Calculated properties

At the PET-MAD (a learned potential) level, H jump around site 31 in a-SiO₂ model E (path As→Si⁴⁺→CH₂, As and CH₂ on O sites, Si-O-Si = 120°, 120°) shows a formation energy referenced to the atom in crystalline Si of -1.97 eV and a migration barrier height ΔEm of 2.40 eV.
According to r2SCAN (VASP, relaxed, mesh: 3), O migration along the Si⁰–Si¹⁺–O path at the Si(001)/SiO₂ interface (model A, entry 16, Si–Si bond length 2.34 Å, Si–O–Si bond angle 139°) has a formation energy referenced to the atom in crystalline Si of -0.377 eV and a reaction energy of the hop of 4.49 eV.
According to r2SCAN (CP2K, relaxed, test path: True), K migration along Si³⁺-O-Si⁴⁺ at the Si(111)/SiO₂ interface under -2.4% strain (model A, across site 8, Si-O-Si angle 133°) has a formation energy referenced to the atom in crystalline Si of -3.87 eV and a migration barrier height ΔEm of 0.0892 eV.
At the PET-MAD (a learned potential) level, the Si jump Si³⁺ → O → Si⁴⁺ in Si(111)/SiO₂ interface model A (across no. 1, Si-O-Si bond angle of 117°) shows a formation energy referenced to the atom in crystalline Si of 3.59 eV and a migration barrier height ΔEm of 1.06 eV.